{"compound": "gas-phase dissociative ionization e⁻ + HfCl3(hmds) → HfCl2(hmds)⁺ (rearranged) + Cl + 2 e⁻", "system": "hmds: bis(trimethylsilyl)amido", "method": "PBE0-D3(BJ)//ωB97X-D3(BJ)", "remark": "not checked against measurements", "thermochemical reaction threshold ΔE(0 K) [eV]": 10.57}
{"compound": "wurtzite aluminium nitride", "system": "Ca substitutional on Al complexed with a Ga substitutional on Al, charge +1, spin 1, about C1 symmetry, nucleus: Ca with 5 N at 2.16 to 2.86 Å, part of the defect, 2.22 Å from the atom with the most spin", "method": "r2SCAN on HSE06 geometries", "remark": "the isotropic part lacks core polarization", "a_iso for calcium-43 [MHz]": -11.5, "anisotropic ⁴³Ca hyperfine constant b (A∥ = a + 2b) [MHz]": 3.51}
{"compound": "amorphous In-Zn-O with In:Zn = 1:2", "system": "O atom (bonded to 2 In and 2 Zn at 1.95 to 2.16 Å), quenched sample no. 5, free of defects", "method": "r2SCAN meta-GGA", "remark": "such values missed their lab check; a learned potential made the glass", "¹⁷O quadrupolar coupling constant C_Q [MHz]": 2.31, "asymmetry parameter of the nuclear quadrupole interaction": 0.67}
{"compound": "step Al(CH3CH(CH2)CH3)2(EtCp)* ⟶ Al(CH3CH(CH2)CH3)2* + (EtCp)* over Al-terminated Ni2Al3(10-11)", "method": "harmonic transition-state theory on optB88-vdW//rev-vdW-DF2", "remark": "the same calculation in rev-vdW-DF2 missed its lab check on barriers", "log₁₀(k_−1/s⁻¹), reverse step, per site with θ = 1 for each reacting adsorbate, T = 300 °C": 5.2, "log10 of the reaction probability per incident gas molecule at 300 °C": 0.0}
{"compound": "the gas-phase addition VOCl3 + HI → V(OH)Cl3I", "method": "ωB97M-V//ωB97X-D3(BJ)", "Eckart κ(T) for the highest transition state at T = 100 °C": 1.9, "Eckart κ(T) for the highest transition state at T = 200 °C": 1.5, "Eckart κ(T) for the highest transition state at T = 300 °C": 1.3, "Eckart κ(T) for the highest transition state at T = 400 °C": 1.2}
{"compound": "bare Ru(0001)", "system": "C atom (in C6H18HfN3; bonded to 3 H and N; C-N 1.45 Å; one of 5 alike) of the adsorbed product of the step Hf(NMe2)4 → Hf(NMe2)3* + NMe2*, coverage 0.99 per nm²", "method": "r2SCAN ΔSCF on r2SCAN+rVV10 geometries", "remark": "not checked against measurements; the product may have lower forms", "initial-state part of the C 1s shift (relative to C bonded to 3 H and N in gaseous Hf(NMe2)4, a mean over 8 such atoms, after adding the adsorbate-free surface's work function) [eV]": 2.02}
{"compound": "Sn at the coincidence interface of Cu(001) with TiN(001)", "system": "one solute atom per 0.83 nm², matched at 13:9 surface cells, rotated by 33.7°, TiN strained by 1.5% and 1.5%", "method": "r2SCAN meta-GGA", "remark": "not checked against measurements; an idealized interface, with no sites tried inside the TiN", "E_seg,FS (solute, bulk Cu substitutional site to Cu fracture surface, negative if bound) [eV]": -1.66}
{"compound": "ordered GeSe0.25S0.75", "space_group": "P-1, triclinic", "system": "W substitutional on Ge, ordered alloy, Wyckoff position 2i, coordinated by 3 S at an average distance of 2.44 Å", "method": "HSE06 hybrid DFT", "highest thermodynamically stable charge state [e]": 1, "lowest value of q among the stable charge states [e]": -2}
{"compound": "ferroelectric lithium metaniobate", "system": "Bi substitutional on Nb", "method": "G₀W₀@r2SCAN + r2SCAN relaxation energies", "remark": "spin-orbit coupling matters here, and is left out; the host's gap is unsure; not converged with the cell's size; not checked against measurements", "ε(0/2-) − E_v [eV]": 2.84}
{"compound": "Ti(CH3)Cl2* dissociation to Ti(CH3)Cl* + Cl* on the Ti5Si3(0001) surface exposing both Si and Ti", "method": "rev-vdW-DF2", "remark": "this method missed its lab check; the program warned about an electronic state", "forward activation barrier from the adsorbed reactant [eV]": 0.38}
{"compound": "bare In0.5Ga0.5As(110)", "system": "etch step COF2(g) → COF (on 1 As) + F (on 1 In) (COF2 breaking its C-F bond), 1.46 nm² cell", "method": "HSE06-D3(BJ)//r2SCAN+rVV10", "remark": "its k-points omit Γ, so the gap may be too wide; the alloy is an ordered stand-in", "calculated E_gap (thin slab, incl. surface states, before reaction) [eV]": 1.97, "highest occupied level of the slab relative to the vacuum level before reaction [eV]": -5.54, "vacuum-referenced lowest unoccupied eigenvalue of the slab prior to the step [eV]": -3.56, "calculated electronic band gap of the product-adsorbed thin slab, with surface states included [eV]": 1.99}
{"compound": "gaseous SeI3", "system": "name: selenium triiodide", "method": "G0W0@ωB97X-D3(BJ)//ωB97X-D3(BJ)", "remark": "not checked against measurements", "ionisation energy of occupied level 1, counted from the highest, degenerate levels grouped [eV]": 8.3, "ionisation energy of occupied level 2, counted from the highest, degenerate levels grouped [eV]": 9.3, "ionisation energy of occupied level 3, counted from the highest, degenerate levels grouped [eV]": 9.6, "ionisation energy of occupied level 4, counted from the highest, degenerate levels grouped [eV]": 9.7, "ionisation energy of occupied level 5, counted from the highest, degenerate levels grouped [eV]": 10.0, "ionisation energy of occupied level 6, counted from the highest, degenerate levels grouped [eV]": 10.1}
{"compound": "GaN:Lu (33.3 cat%), layered hexagonal structure with the layers fixed flat", "system": "Ga32Lu16N48 SQS supercell, one configuration, coherent with wurtzite (0001) at +3% biaxial strain", "method": "DFT-LDA", "remark": "the same calculation in HSE06 missed its lab check", "calculated band gap E_g (counting any defect levels) [eV]": 1.39}
{"compound": "4H-carborundum", "system": "B substitutional on C complexed with a Cl substitutional on C, 4H polytype, charge +1, spin 1/2, on the hexagonal site of C and the quasi-cubic site of C, about Cs symmetry, nucleus: Si with 3 C at 1.83 to 1.84 Å, 1 Cl at 2.49 Å and 3 Si at 2.61 to 2.62 Å, with the most spin", "method": "HSE06 hybrid DFT", "remark": "the isotropic part lacks core polarization", "isotropic ²⁹Si hyperfine parameter A_iso [MHz]": -165, "b(²⁹Si) (A∥ = a + 2b) [MHz]": -48.2}
{"compound": "monoclinic hafnium(IV) oxide", "space_group": "P21/c, monoclinic", "system": "hafnium–oxygen divacancy, 3-fold Hf-coordinated O site, mean distance 2.08 Å, total magnetic moment 0 μB for q = 0 and 1 μB for q = -1, metastable configuration for q = 0", "method": "HISS", "remark": "a lower electronic state was found; one charge is never the lowest (negative U); the carrier changes its orbital on the way; one vibration describes it poorly; the host also self-traps holes; such barriers missed their lab check, and real ones can be far lower", "ΔE_b for hole capture, q = -1 (classical, from potential energy curves along the configuration coordinate) [eV]": 0.59, "Marcus activation energy for hole capture by the defect in charge state -1 [eV]": 0.18}
{"compound": "AlH3(N(CH3)3) adsorbed on Rh(111) precovered with 9.9 F per nm²", "system": "1.01 nm² cell", "method": "rev-vdW-DF2", "remark": "an adsorbed state may be short-lived; it may split as it lands", "net Bader charge of the adsorbate [e]": 1.40, "ΔΦ (after minus before adsorption) [eV]": -3.07, "highest harmonic vibrational frequency of the adsorbate [1/cm]": 3039}
{"compound": "an extra Zr atom in amorphous Ru70Ta30", "system": "relaxed from the largest voids, mean over sites", "method": "r2SCAN meta-GGA", "remark": "this method missed its lab check; a learned potential made the glass; single hops understate the barrier to diffusion", "energy barrier of the most facile single hop [eV]": 2.02}
{"compound": "rocksalt magnesium monoxide", "system": "Pd substitutional on Mg, charge -1, spin 1/2, about D4h symmetry, nucleus: Mg with 6 O at 1.92 to 2.13 Å, 4.3 Å from the atom with the most spin, mean of 2 alike", "method": "PBEsol on HSE06 geometries", "²⁵Mg NQCC [MHz]": -11.3, "site spin magnetisation (Voronoi-cell integration) [electrons]": -0.001}
{"compound": "hexagonal lanthanum sesquioxide", "system": "Fe substitutional on La, charge +2, spin 7/2, about Cs symmetry, nucleus: La with 7 O at 2.33 to 2.71 Å, 5.87 Å from the atom with the most spin, mean of 2 alike", "method": "r2SCAN on HSE06 geometries", "remark": "hardly checked against measurements for such a metal; the isotropic part lacks core polarization", "¹³⁹La isotropic hyperfine coupling constant [MHz]": 2.17, "¹³⁹La dipolar hyperfine term A_dip (A∥ = A_iso + 2A_dip) [MHz]": 3.87}
{"compound": "Tm-doped monoclinic HfO2 (P21/c) with Tm on 6.25% of cation sites and charge-compensating vacancies on 1.56% of O sites", "system": "zero stress, one Hf30Tm2O63 special quasirandom structure (SQS)", "method": "r2SCAN+rVV10", "angle between the a and c axes of the monoclinic cell (β) [deg]": 99.2, "volume per cation site [Å³]": 34.55}
{"compound": "IGZO", "space_group": "R3m, rhombohedral", "system": "K substitutional on In, ordered host, defect charge -2, defect density 1E20/cm³, carrier scattering of phonons omitted, direction-averaged", "method": "r2SCAN + T-matrix and Boltzmann transport", "remark": "this method missed its lab check on dopants that give free carriers; the defect's scattering is probably a little low; the real, disordered material conducts heat much less well; probably a little high, from the phonon mesh", "relative reduction in κ_ph (300 K) [%]": 13, "Δ(1/κ) at room temperature [m K/kW]": 6.4}
{"compound": "Rh(111)/wz-Zn0.67Mg0.33O(0001)/Rh(111) heterostructure under short-circuit conditions", "system": "single-domain ordered-alloy slab with 8 cation planes, minority cations forming zigzag chains, fcc rhodium strained to fit the slab, atomically abrupt interfaces", "method": "HSE06 band edges on the r2SCAN+rVV10 line-up", "remark": "this method missed its lab check; a band edge is near the Fermi level in r2SCAN+rVV10, so carriers may spill into the film", "E_C − E_F at the interface that the polarisation points away from [eV]": 0.66, "n-type Schottky barrier with polarisation pointing towards the interface [eV]": 1.22, "E_F − E_V at the interface that the polarisation points away from [eV]": 2.79, "hole Schottky barrier height with polarization pointing toward the interface [eV]": 2.23}
{"compound": "wurtzite GaN alloyed with Li and Si at 12.5% and 25% of the cation sites, respectively", "system": "cell relaxed to zero stress, single Ga30Si12Li6N48 SQS, lowest-energy polarization inversion path found with no imposed uniformity, 48 f.u.", "method": "HSE06 on r2SCAN+rVV10 geometries", "remark": "not checked against measurements", "ferroelectric switching energy barrier [meV per formula unit]": 92.6}
{"compound": "W_Ti-doped TiO2 anatase (I41/amd) at 6.25% Ti-site occupancy (1.8×10^21 cm^-3)", "system": "periodic dopants in the neutral charge state, lattice vectors of the r2SCAN-relaxed undoped host, spin-orbit effects omitted", "method": "TASK on r2SCAN geometries", "remark": "not checked against measurements", "E_F − E_C (rigid-band approximation, undoped host at the same electron concentration) [eV]": 0.592, "Fermi-level density of states N(E_F) for the same number of electrons in rigid host bands [per eV per cm³]": 1.5e+22}